{"formula": "H3PO4-mediated Si–O bond scission in the SiO2 model cluster SiF3-OSiH3 in water", "case": "6 further explicit waters, etchant at 1 mol/L, associative path", "xc": "LC-ωPBE-D3(BJ)/SMD//B3LYP-D4", "remark": "this method missed its lab check; the change with temperature is unreliable", "log10 of the Eyring rate per bond in s⁻¹ (80 °C, 1 mol/L of etchant)": 4.2, "log10 of the Eyring rate per bond in s⁻¹ (160 °C, 1 mol/L of etchant)": 4.0}
{"formula": "Si–Br bond-breaking reaction of Si(SiH3)3–Br, a cluster model for Si following halogen-based etching, with OH⁻(aq)", "case": "4 further explicit waters, etchant at 1 mol/L, direct path with no adduct", "xc": "ωB97M-V/C-PCM//B3LYP-D4", "remark": "this method missed its lab check; the change with temperature is unreliable; rough, as its top isn't a saddle", "log10 of the Eyring rate per bond in s⁻¹ (80 °C, 1 mol/L of etchant)": 6.6}
{"formula": "the aqueous cleavage of the Al-O bond of AlF2(H2O)-OAl(OH)2(H2O) (a cluster model of Al2O3) by HF with H3O⁺", "case": "3 further explicit waters, etchant at 1 mol/L, its parts already together, a path on which the metal first binds the new group", "xc": "r2SCAN-D4/SMD//B3LYP-D4", "remark": "this method missed its lab check; the metal has fewer neighbors than in many solids, so may react far more easily than its film; the metal may hold too few waters; ωB97M-V's barriers on metals are below measured ones; forms with a further bridge, which can be much lower, were left out", "log10 of the Eyring rate per bond in s⁻¹ (25 °C, 1 mol/L of preassociated etchant)": 5.4}
{"formula": "aqueous cleavage of the Si-O bond of Si(OH)3-OH by water (helped by F⁻)", "case": "3 further explicit waters, etchant at 1 mol/L, associative path", "xc": "LC-ωPBE-D3(BJ)/SMD//B3LYP-D4", "remark": "this method missed its lab check; the change with temperature is unreliable", "log10 of the Eyring rate per bond in s⁻¹ (80 °C, 1 mol/L of etchant)": -1.1}
{"formula": "Si nitride Si-N scission by HCl (Si(NH2)3-N(SiH3)2 cluster, aqueous phase)", "case": "3 further explicit waters, etchant at 1 mol/L, its parts already together, direct path with no adduct", "xc": "r2SCAN-D4/SMD//B3LYP-D4", "remark": "this method missed its lab check; the change with temperature is unreliable; another of the molecules may react from a side branch more easily; ωB97M-V's Si-N barriers are far below those from measured etch rates", "log10 of the Eyring rate per bond in s⁻¹ (80 °C, 1 mol/L of preassociated etchant)": -0.3}
{"formula": "aqueous Ga–O bond breaking by the OH⁻ ion in a silicate of gallium modeled as the cluster [Ga(OH)3-OSi(OH)3]⁻", "case": "3 further explicit waters, etchant at 1 mol/L, hydrolysis", "xc": "PBE0-D3(BJ)/SMD//B3LYP-D4", "remark": "this method missed its lab check; the change with temperature is unreliable; continuum solvation is poor at so high a charge; the metal has fewer neighbors than in many solids, so may react far more easily than its film; the metal may hold too few waters; ωB97M-V's barriers on metals are below measured ones; forms with a further bridge, which can be much lower, were left out", "log10 of the Eyring rate per bond in s⁻¹ (80 °C, 1 mol/L of etchant)": 6.4}
{"formula": "HO2⁻-mediated cleavage of the Si-N bond of the silicon nitride cluster model Si(NHSiH3)(OH)2-NHSiH3 in water, the O-O bond of HO2⁻ staying intact", "case": "3 further explicit waters, etchant at 1 mol/L, associative path", "xc": "ωB97M-V/C-PCM//B3LYP-D4", "remark": "this method missed its lab check; the change with temperature is unreliable; ωB97M-V's Si-N barriers are far below those from measured etch rates", "log10 of the Eyring rate per bond in s⁻¹ (80 °C, 1 mol/L of etchant)": 3.6}
{"formula": "aqueous HF-assisted peracetic acid oxidation of the Ge-H bond of GeH2(SiH3)-H, a cluster model for SiGe", "case": "3 further explicit waters, etchant at 1 mol/L, its parts already together, one-step oxidation", "xc": "PBE0-D3(BJ)/SMD//B3LYP-D4", "remark": "this method missed its lab check; the change with temperature is unreliable; B3LYP-D4 and ωB97M-V disagree, so the saddle may be misplaced; ωB97M-V's barriers for Ge and SiGe are far above those from measured etch rates", "log10 of the Eyring rate per bond in s⁻¹ (80 °C, 1 mol/L of preassociated etchant)": -3.1}
{"formula": "Si–B scission in SiF3–BH3⁻ by OH⁻ in aqueous solution (cluster model for boron-doped Si)", "case": "3 further explicit waters, etchant at 1 mol/L, associative path", "xc": "r2SCAN-D4/SMD//B3LYP-D4", "remark": "this method missed its lab check; the change with temperature is unreliable; continuum solvation is poor at so high a charge", "log10 of the Eyring rate per bond in s⁻¹ (80 °C, 1 mol/L of etchant)": -2.4}
{"formula": "Zr–O bond scission in Zr(OH)3-OZr(OH)3, a molecular model of ZrO2, via acidic hydrolysis with H3O⁺ in water", "case": "1 further explicit water, etchant at 1 mol/L, hydrolysis", "xc": "r2SCAN-D4/SMD//B3LYP-D4", "remark": "this method missed its lab check; the change with temperature is unreliable; a structure keeps a stray imaginary mode; the metal has fewer neighbors than in many solids, so may react far more easily than its film; the metal may hold too few waters; with so few waters the barrier may be far off; ωB97M-V's barriers on metals are below measured ones; forms with a further bridge, which can be much lower, were left out", "log10 of the Eyring rate per bond in s⁻¹ (80 °C, 1 mol/L of etchant)": 5.2, "log10 of the Eyring rate per bond in s⁻¹ (160 °C, 1 mol/L of etchant)": 6.5}
{"formula": "the aqueous cleavage of the Al-Sb bond of AlCl2(H2O)-SbH2 (a cluster model of AlSb) by OH⁻", "case": "3 further explicit waters, etchant at 1 mol/L, hydrolysis", "xc": "ωB97M-V/C-PCM//B3LYP-D4", "remark": "this method missed its lab check; the change with temperature is unreliable; the metal has fewer neighbors than in many solids, so may react far more easily than its film; the metal may hold too few waters; ωB97M-V's barriers on metals are below measured ones", "log10 of the Eyring rate per bond in s⁻¹ (80 °C, 1 mol/L of etchant)": 11.5}
{"formula": "aqueous oxidation of the Si-P bond of SiH2(OH)-PH2 (a cluster model of phosphorus-doped silicon) by H2O2 with NH3", "case": "3 further explicit waters, etchant at 1 mol/L, its parts already together, multistep oxidation", "xc": "r2SCAN-D4/SMD//B3LYP-D4", "remark": "this method missed its lab check; the change with temperature is unreliable", "log10 of the Eyring rate per bond in s⁻¹ (80 °C, 1 mol/L of preassociated etchant)": 4.8}
{"formula": "aqueous cleavage of the Si-Ge bond of Si(OH)2-Ge on an edge of a ten-atom cage cut from silicon and capped with H, as on a (100) face, with Si elsewhere (a cluster model of SiGe) by water", "case": "3 further explicit waters, in pure water, associative path", "xc": "LC-ωPBE-D3(BJ)/SMD//B3LYP-D4", "remark": "this method missed its lab check; the change with temperature is unreliable; ωB97M-V's barriers for Ge and SiGe are far above those from measured etch rates", "log10 of the Eyring rate per bond in s⁻¹ (80 °C, in pure water)": 1.5, "log10 of the Eyring rate per bond in s⁻¹ (160 °C, in pure water)": 2.0}
{"formula": "aqueous cleavage of the Si-N bond of Si(SiH3)3-NHSiH3 (a cluster model of silicon-rich nitride) by acid hydrolysis with H3O⁺", "case": "3 further explicit waters, etchant at 1 mol/L, associative path", "xc": "LC-ωPBE-D3(BJ)/SMD//B3LYP-D4", "remark": "this method missed its lab check; the change with temperature is unreliable; rough, as its top isn't a saddle; ωB97M-V's Si-N barriers are far below those from measured etch rates", "log10 of the Eyring rate per bond in s⁻¹ (80 °C, 1 mol/L of etchant)": 5.9, "log10 of the Eyring rate per bond in s⁻¹ (160 °C, 1 mol/L of etchant)": 5.7}
{"formula": "aqueous Si-N acid hydrolysis of Si(OH)3-NHSiH3 (SiN cluster model) with H3O⁺", "case": "2 further explicit waters, etchant at 1 mol/L, associative path", "xc": "PBE0-D3(BJ)/SMD//B3LYP-D4", "remark": "this method missed its lab check; the change with temperature is unreliable; ωB97M-V's Si-N barriers are far below those from measured etch rates", "log10 of the Eyring rate per bond in s⁻¹ (80 °C, 1 mol/L of etchant)": 6.1, "log10 of the Eyring rate per bond in s⁻¹ (160 °C, 1 mol/L of etchant)": 5.6}
{"formula": "H3PO4-mediated Mo–O bond scission in the MoO3 model cluster MoO2(OH)-OMoO2OH in water", "case": "no further explicit waters, etchant at 1 mol/L, a path on which the metal first binds the new group", "xc": "LC-ωPBE-D3(BJ)/SMD//B3LYP-D4", "remark": "this method missed its lab check; the change with temperature is unreliable; the metal has fewer neighbors than in many solids, so may react far more easily than its film; the metal may hold too few waters; ωB97M-V's barriers on metals are below measured ones; forms with a further bridge, which can be much lower, were left out", "log10 of the Eyring rate per bond in s⁻¹ (80 °C, 1 mol/L of etchant)": 7.5, "log10 of the Eyring rate per bond in s⁻¹ (160 °C, 1 mol/L of etchant)": 7.0}